Simulation summary

Task: estimate the r²SCAN result for TaNi2Ru (space group P4/mmm).
Answer: Ni NQCC (absolute value) 9.63 MHz, highest ν_NQR(Ni) 4.82 MHz, EFG tensor eigenvalue V_zz for Ru -6.99 ×10²¹ V/m², ruthenium electric field gradient (EFG) asymmetry parameter 0.00, Ru NQCC (absolute value) 77.8 MHz and highest ν_NQR(Ru) 23.3 MHz

Q: What does r²SCAN give for K2Ni2ZrS4 (space group P-1)?
A: The Ni NQCC (absolute value) is 25.5 MHz, the highest ν_NQR(Ni) is 12.8 MHz, the EFG tensor eigenvalue V_zz for Zr is -2.33 ×10²¹ V/m², the zirconium electric field gradient (EFG) asymmetry parameter is 0.73, the Zr NQCC (absolute value) is 9.91 MHz and the highest ν_NQR(Zr) is 2.74 MHz.

Q: What does r²SCAN give for TiVAu (space group P4/nmm)?
A: The V NQCC (absolute value) is 0.883 MHz and the highest ν_NQR(V) is 0.189 MHz.

Task: estimate the r²SCAN result for CaCo2Si (space group R-3m).
Answer: Co NQCC (absolute value) 44.4 MHz, highest ν_NQR(Co) 9.52 MHz, EFG tensor eigenvalue V_zz for Si 6.07 ×10²¹ V/m² and silicon electric field gradient (EFG) asymmetry parameter 0.00

Task: estimate the r2SCAN+rVV10 result for Ba7InSb2O2 (space group I4/mmm).
Answer: Sb NQCC (absolute value) 78.8 MHz, highest ν_NQR(Sb) 23.5 MHz, EFG tensor eigenvalue V_zz for O 3.52 ×10²¹ V/m², oxygen electric field gradient (EFG) asymmetry parameter 0.01, O NQCC (absolute value) 2.18 MHz and highest ν_NQR(O) 0.655 MHz

Task: estimate the r2SCAN+rVV10 result for C19H16ClNO3 (space group P2_1).
Answer: Cl NQCC (absolute value) 68.5 MHz and highest ν_NQR(Cl) 34.3 MHz

Q: What does r²SCAN give for BiIn2RuO8 (space group Cmmm)?
A: The In NQCC (absolute value) is 70.0 MHz, the highest ν_NQR(In) is 11.7 MHz, the EFG tensor eigenvalue V_zz for Ru is -18.7 ×10²¹ V/m², the ruthenium electric field gradient (EFG) asymmetry parameter is 0.29, the Ru NQCC (absolute value) is 208 MHz and the highest ν_NQR(Ru) is 61.4 MHz.

Task: estimate the r2SCAN+rVV10 result for Ba2IrSbN (space group P4/mmm).
Answer: Sb NQCC (absolute value) 594 MHz, highest ν_NQR(Sb) 178 MHz, EFG tensor eigenvalue V_zz for N -6.21 ×10²¹ V/m², nitrogen electric field gradient (EFG) asymmetry parameter 0.00, N NQCC (absolute value) 3.07 MHz and highest ν_NQR(N) 2.30 MHz

Task: estimate the r²SCAN result for TiV2Ga2 (space group P4/mbm).
Answer: V NQCC (absolute value) 2.29 MHz, highest ν_NQR(V) 0.486 MHz, EFG tensor eigenvalue V_zz for Ga 3.85 ×10²¹ V/m², gallium electric field gradient (EFG) asymmetry parameter 0.87, Ga NQCC (absolute value) 15.9 MHz and highest ν_NQR(Ga) 8.91 MHz

Task: estimate the r2SCAN+rVV10 result for InBi (space group P4/nmm).
Answer: Bi NQCC (absolute value) 68.3 MHz and highest ν_NQR(Bi) 11.4 MHz

Q: What does r²SCAN give for Zr2TiPd (space group P4/mmm)?
A: The Ti NQCC (absolute value) is 27.9 MHz, the highest ν_NQR(Ti) is 5.99 MHz, the EFG tensor eigenvalue V_zz for Pd is -9.55 ×10²¹ V/m², the palladium electric field gradient (EFG) asymmetry parameter is 0.00, the Pd NQCC (absolute value) is 152 MHz and the highest ν_NQR(Pd) is 45.7 MHz.

Q: What does r²SCAN give for Ca2MnRh4Sb3 (space group P-4m2)?
A: The Mn NQCC (absolute value) is 15.9 MHz and the highest ν_NQR(Mn) is 4.78 MHz.

Task: estimate the r²SCAN result for Hf2TiIr2In3 (space group Amm2).
Answer: Ti NQCC (absolute value) 29.1 MHz and highest ν_NQR(Ti) 6.14 MHz

Q: What does r²SCAN give for HfZr6Zn2 (space group P-1)?
A: The Zn NQCC (absolute value) is 3.74 MHz and the highest ν_NQR(Zn) is 1.10 MHz.

Task: estimate the r²SCAN result for Y3PtAgAuIn3 (space group P-6).
Answer: In NQCC (absolute value) 151 MHz and highest ν_NQR(In) 25.0 MHz

Task: estimate the r2SCAN+rVV10 result for ordered Mg0.5Zn0.5Te0.5Se0.5 (space group R3m).
Answer: Zn NQCC (absolute value) 0.724 MHz, highest ν_NQR(Zn) 0.217 MHz, EFG tensor eigenvalue V_zz for Te -7.91 ×10²¹ V/m², tellurium electric field gradient (EFG) asymmetry parameter 0.00, EFG tensor eigenvalue V_zz for Se 5.54 ×10²¹ V/m² and selenium electric field gradient (EFG) asymmetry parameter 0.00

Task: estimate the r2SCAN+rVV10 result for ordered Cs0.5Na0.5PbI3 (space group R3).
Answer: Na NQCC (absolute value) 0.158 MHz and highest ν_NQR(Na) 0.079 MHz

Task: estimate the r²SCAN result for BaCuZnSi2 (space group I-4m2).
Answer: Cu NQCC (absolute value) 5.74 MHz, highest ν_NQR(Cu) 2.87 MHz, EFG tensor eigenvalue V_zz for Zn -2.05 ×10²¹ V/m², zinc electric field gradient (EFG) asymmetry parameter 0.00, Zn NQCC (absolute value) 6.05 MHz and highest ν_NQR(Zn) 1.81 MHz

Q: What does r²SCAN give for Zr4AlN2 (space group Cmcm)?
A: The N NQCC (absolute value) is 0.506 MHz and the highest ν_NQR(N) is 0.482 MHz.

Q: What does r²SCAN give for Ba2NiPt3Sn4 (space group P-4m2)?
A: The Ni NQCC (absolute value) is 1.60 MHz and the highest ν_NQR(Ni) is 0.799 MHz.

Q: What does r2SCAN+rVV10 give for KLiPtBr6 (space group P312)?
A: The Li NQCC (absolute value) is 0.024 MHz, the highest ν_NQR(Li) is 0.012 MHz, the EFG tensor eigenvalue V_zz for Br is 57.1 ×10²¹ V/m², the bromine electric field gradient (EFG) asymmetry parameter is 0.17, the Br NQCC (absolute value) is 426 MHz and the highest ν_NQR(Br) is 214 MHz.

Task: estimate the r²SCAN result for Ga2Ge2O7 (space group P2_1/c).
Answer: Ge NQCC (absolute value) 32.7 MHz and highest ν_NQR(Ge) 5.27 MHz

Task: estimate the r²SCAN result for ScMg2CBi (space group P4/mmm).
Answer: Mg NQCC (absolute value) 23.1 MHz, highest ν_NQR(Mg) 6.89 MHz, EFG tensor eigenvalue V_zz for C -1.85 ×10²¹ V/m², carbon electric field gradient (EFG) asymmetry parameter 0.00, EFG tensor eigenvalue V_zz for Bi -7.05 ×10²¹ V/m² and bismuth electric field gradient (EFG) asymmetry parameter 0.00

Task: estimate the r2SCAN+rVV10 result for Y4BiAs2 (space group Cmcm).
Answer: As NQCC (absolute value) 12.8 MHz and highest ν_NQR(As) 6.42 MHz